DFT results

r²SCAN+rVV10 predicts that YCuOSe (space group #166) has an atomic volume of 16.5 A^3/atom.